{"formula": "Si4CN4", "sg": "No. 33", "xc": "DFT (r2SCAN)", "mass per unit volume [g/cm^3]": 3.14, "crystal binding energy relative to isolated atoms [eV atom⁻¹]": 6.06}
{"formula": "TaIn2O5", "sg": "No. 13", "xc": "DFT (r2SCAN)", "average volume per atom [A^3/atom]": 13.4}